HSE06 (relaxed in HSE06) run on O-site vacancy in 1:2 In:Zn amorphous oxide (cation atomic ratio), mean over samples, Fermi level at the conduction band minimum, against ½O2 (remark: a learned potential made the glass; not checked against measurements) finished: ΔE_f of the most stable configuration among the sites, q = +2 = 1.66 eV, ΔE_f of the most stable configuration among the sites, q = 0 = 2.41 eV
CCSD(T)//PBE0-D3(BJ) run on gaseous TiBr4, partial pressure 10 Pa in 100 Pa of N2 (remark: not checked against measurements) finished: log10 f_monomer at equilibrium, formula-unit basis, 100 °C = 0.0, log10 f_monomer at equilibrium, formula-unit basis, 200 °C = 0.0, log10 f_monomer at equilibrium, formula-unit basis, 300 °C = 0.0, log10 f_monomer at equilibrium, formula-unit basis, 400 °C = 0.0
r²SCAN+rVV10 run on Mo(110) (clean surface), reaction MoOCl4 → MoOCl3* + Cl*, 1.12 nm² of surface per supercell (remark: not checked against measurements) finished: energy of the adsorbed products relative to the separated reactants = -7.10 eV
GGA-PBEsol run on AlN (wurtzite), Zn content 16.7% and Hf content 16.7% of cation sites, (0001)-oriented film at 0% biaxial strain, single Al32Zn8Hf8N48 special quasirandom structure (remark: the same calculation in r2SCAN+rVV10 missed its lab check) finished: thickness-extensional coupling factor squared, k_t² = 14.1 %